Cs2Li2CeS4 (C2/m) was studied in r2SCAN+rVV10, where its magnitude of C_Q(Li) equals 0.058 MHz, its highest Li NQR frequency equals 0.033 MHz, its principal component of the electric field gradient at the cerium site equals 10.2 ×10²¹ V/m² and its η_Q(Ce) equals 0.19.
Within r2SCAN+rVV10, C18H12BrN5O (P-1) is found to have a magnitude of C_Q(Br) of 545 MHz and a highest Br NQR frequency of 273 MHz.
Within r²SCAN, Mo₃PdPtN (molybdenum palladium platinum nitride) (P2₁3) is found to have a magnitude of C_Q(N) of 0.234 MHz and a highest N NQR frequency of 0.175 MHz.
Within r²SCAN, intermetallic MgPdZn (Imma) is found to have a magnitude of C_Q(Pd) of 180 MHz, a highest Pd NQR frequency of 53.8 MHz, a principal component of the electric field gradient at the zinc site of -7.80 ×10²¹ V/m², a η_Q(Zn) of 0.61, a magnitude of C_Q(Zn) of 23.0 MHz and a highest Zn NQR frequency of 6.49 MHz.
Within r2SCAN+rVV10, C₂₆H₃₄I₂N₆Ni (P1̄) is found to have a magnitude of C_Q(I) of 828 MHz and a highest I NQR frequency of 245 MHz.
TiVSe₃ (titanium vanadium selenide) (R3̄) was studied in r²SCAN, where its magnitude of C_Q(V) equals 0.608 MHz, its highest V NQR frequency equals 0.130 MHz, its principal component of the electric field gradient at the selenium site equals -5.86 ×10²¹ V/m² and its η_Q(Se) equals 0.33.
Within r2SCAN+rVV10, C11H20AuClN4O (P-1) is found to have a magnitude of C_Q(Cl) of 4.47 MHz and a highest Cl NQR frequency of 2.24 MHz.
Within r²SCAN, intermetallic Zr₄IrBi₂ (I4/mcm) is found to have a magnitude of C_Q(Bi) of 176 MHz and a highest Bi NQR frequency of 28.9 MHz.